Computed values

When GaCo6Mn5 (Cmmm) is calculated with DFT (r2SCAN), the B0 is 202 GPa.
We ran DFT (r2SCAN) on Ga2Pd9Y (P4/mmm) and found that its intensity reflection coefficient at 450 nm is 62 %, its intensity reflection coefficient at 550 nm is 56 %, its intensity reflection coefficient at 633 nm is 55 % and its intensity reflection coefficient at 650 nm is 56 %.
When Pd2PtTe6 (C2/m) is calculated with r2SCAN+rVV10, the intensity reflection coefficient at 450 nm is 57 %, the intensity reflection coefficient at 550 nm is 55 %, the intensity reflection coefficient at 633 nm is 56 % and the intensity reflection coefficient at 650 nm is 56 %.
We ran DFT (r2SCAN) on Sc3Rh2Sn (P4/mmm) and found that its Vzz(Rh) is 2.94 ×10²¹ V/m², its quadrupole asymmetry parameter for rhodium is 0.00, its Vzz(Sn) is -17.1 ×10²¹ V/m² and its quadrupole asymmetry parameter for tin is 0.00.
When Rh2TeO6 (P42/mnm) is calculated with DFT (r2SCAN), the ⟨V_Bader⟩(Rh) is 11.5 Å³, the ⟨V_Bader⟩(Te) is 9.1 Å³ and the ⟨V_Bader⟩(O) is 11.0 Å³.
When Nb2CuIn (P4/mmm) is calculated with DFT (r2SCAN), the real part of the dielectric function at 633 nm is 0.83 and the absorptive part ε2 of the complex permittivity for 633 nm light is 18.
When MoNd2O6 (I41/acd) is calculated with DFT (r2SCAN), the VB1–VB2 splitting is 0.00 eV.
We ran DFT (r2SCAN) on Co3MnGe2 (P-3m1) and found that its Ge 4p orbital occupancy per atom is 3.1 and its occupied Ge 4p band centre relative to EF is -4.80 eV.